rhombohedral Rb2BaSrI6 [No. 146] by GGA-PBEsol → hole conductivity effective mass (directional harmonic mean) 0.937 m_e, modulus of rigidity (Hill average) 3.55 GPa, VRH Young's modulus 9.78 GPa, c11 20.41 GPa, c12 13.82 GPa, c13 10.84 GPa
GeSe2O8 [C2/m] by DFT-LDA → hole conductivity effective mass (directional harmonic mean) 3.956 m_e, maximum phonon frequency at Γ (simulation cell) 987.8 cm-1